Formula & Symmetry & Theory & Result \\
\hline
IrRuBa$_{3}$LiO$_{9}$ & P6$_{3}$mc, hexagonal & hybrid DFT (HSE06) & computed band gap 1.79 eV \\
BeZnSe$_{2}$ & Pna2$_{1}$, orthorhombic & hybrid DFT (HSE06) & computed band gap 3.64 eV \\
MnVTi$_{2}$ (110) & Fm$\bar{3}$m, cubic & DFT (r2SCAN) & surface energy 1.99 J/m² \\
potassium hexachloromanganate(IV) & Fm$\bar{3}$m, cubic & hybrid DFT (HSE06) & net moment 0.00 μB per atom \\
TaSr$_{3}$O$_{5}$ & R3, rhombohedral & DFT (r2SCAN) & computed least direct gap 0.60 eV \\
MgSc2ZrO6 & R3 & r2SCANh & energy of formation -3.63 eV per atom \\
Cr$_{6}$Ti$_{3}$Zr$_{3}$Ge$_{5}$Si (10$\bar{1}$2) & P$\bar{6}$2m, hexagonal & DFT (r2SCAN) & surface energy 2.03 J/m² \\
Rh$_{3}$FeCu$_{2}$O$_{7}$ & P6$_{3}$/mmc, hexagonal & r2SCAN+U, by a search for non-collinear orders & net moment with spins free to turn 0.00 μB per formula unit \\